DFT results

At the TASK level, B2 MgAu [Pm-3m] (remark: not checked against measurements) shows a Fermi surface area summed over both spins of 34.8 Å⁻², a mean Fermi velocity of 15.6 ×10⁵ m/s and a density of states at the Fermi level of 0.248 states/(eV atom).
According to r2SCAN meta-GGA, lithium-intercalated graphite (LiC<sub>6</sub>) (remark: not checked against measurements) has a Fermi surface area summed over both spins of 24.2 Å⁻², a mean Fermi velocity of 8.98 ×10⁵ m/s and a density of states at the Fermi level of 0.153 states/(eV atom).
According to TASK, Ni<sub>3</sub>Sn [P6<sub>3</sub>/mmc] (remark: not checked against measurements) has a Fermi surface area summed over both spins of 24.4 Å⁻², a mean Fermi velocity of 4.50 ×10⁵ m/s and a density of states at the Fermi level of 0.493 states/(eV atom).
At the DFT (PBEsol) level, Au3In [Pmmn] (with the a axis shorter than b) (remark: not checked against measurements) shows a Fermi surface area summed over both spins of 32.7 Å⁻², a mean Fermi velocity of 12.3 ×10⁵ m/s and a density of states at the Fermi level of 0.309 states/(eV atom).
At the LAK level, filled Re3B-type V<sub>3</sub>PN (remark: not checked against measurements) shows a Fermi surface area summed over both spins of 25.4 Å⁻², a mean Fermi velocity of 3.25 ×10⁵ m/s and a density of states at the Fermi level of 0.586 states/(eV atom).
According to TASK, TiAl3-type TaNi<sub>3</sub> (remark: not checked against measurements) has a Fermi surface area summed over both spins of 22.8 Å⁻², a mean Fermi velocity of 5.42 ×10⁵ m/s and a density of states at the Fermi level of 0.346 states/(eV atom).
At the LAK level, nickeline (NiAs) [P6<sub>3</sub>/mmc] (remark: not checked against measurements; the lattice has imaginary phonons at 295 K in one or more functionals) shows a Fermi surface area summed over both spins of 34.3 Å⁻², a mean Fermi velocity of 7.93 ×10⁵ m/s and a density of states at the Fermi level of 0.416 states/(eV atom).
According to r2SCAN+SOC, LuNi<sub>4</sub>B [P6/mmm] (remark: not checked against measurements) has a Fermi surface area summed over both spins of 20.3 Å⁻², a mean Fermi velocity of 4.34 ×10⁵ m/s and a density of states at the Fermi level of 0.375 states/(eV atom).
At the r2SCAN+SOC level, NiBe [Pm-3m] (remark: not checked against measurements; the lattice has imaginary phonons at 295 K in one or more functionals) shows a Fermi surface area summed over both spins of 40.0 Å⁻², a mean Fermi velocity of 6.61 ×10⁵ m/s and a density of states at the Fermi level of 0.606 states/(eV atom).
At the HSE06 hybrid DFT level, Zr<sub>2</sub>Ni<sub>2</sub>Sn [P4/mbm] (remark: not checked against measurements; the lattice has imaginary phonons at 295 K in one or more functionals) shows a Fermi surface area summed over both spins of 17.0 Å⁻², a mean Fermi velocity of 5.60 ×10⁵ m/s and a density of states at the Fermi level of 0.339 states/(eV atom).
According to HSE06 hybrid DFT, CrB-type NbB [Cmcm] (remark: not checked against measurements) has a Fermi surface area summed over both spins of 21.0 Å⁻², a mean Fermi velocity of 7.89 ×10⁵ m/s and a density of states at the Fermi level of 0.199 states/(eV atom).
According to r2SCAN meta-GGA, A15 Mo<sub>3</sub>Ir (remark: not checked against measurements; the lattice has imaginary phonons at 295 K in one or more functionals) has a Fermi surface area summed over both spins of 34.1 Å⁻², a mean Fermi velocity of 3.69 ×10⁵ m/s and a density of states at the Fermi level of 1.09 states/(eV atom).
According to r2SCAN meta-GGA, β′-AgZn [Pm-3m] (remark: not checked against measurements) has a Fermi surface area summed over both spins of 37.5 Å⁻², a mean Fermi velocity of 15.5 ×10⁵ m/s and a density of states at the Fermi level of 0.234 states/(eV atom).
At the HSE06 hybrid DFT level, AuCd-type MoPt (remark: not checked against measurements) shows a Fermi surface area summed over both spins of 27.6 Å⁻², a mean Fermi velocity of 7.27 ×10⁵ m/s and a density of states at the Fermi level of 0.382 states/(eV atom).
At the DFT (PBEsol) level, Hf<sub>2</sub>Pd<sub>2</sub>In [P4/mbm] (remark: not checked against measurements; the lattice has imaginary phonons at 295 K in one or more functionals) shows a Fermi surface area summed over both spins of 19.0 Å⁻², a mean Fermi velocity of 4.89 ×10⁵ m/s and a density of states at the Fermi level of 0.517 states/(eV atom).
At the TASK level, LuSi [Cmcm] (remark: not checked against measurements) shows a Fermi surface area summed over both spins of 18.7 Å⁻², a mean Fermi velocity of 6.54 ×10⁵ m/s and a density of states at the Fermi level of 0.368 states/(eV atom).